DFT results

We ran AM05 on YSc2N3 (I4/mmm) and found that its lowest optical phonon at the zone centre (negative if imaginary) is 63.90 cm⁻¹.
We ran DFT (PBE) on the B2 RuZr (110) surface (film thickness 18.3 Å) and found that its calculated band gap is 0.00 eV.